DFT results

When Ga substituting for Au (11-fold site) in CoAu2In2 (P3m1) (1 in 12) is calculated with HSEsol, the density of states within about 0.4 eV of the Fermi level is 0.246 states/eV per atom and the largest spin moment on one atom is 2.007 μB.

We ran r2SCAN+rVV10 on Hf substituting for Lu in Lu4NiGa12 (Im-3m) (1 in 8) and found that its density of states within about 0.4 eV of the Fermi level is 0.263 states/eV per atom.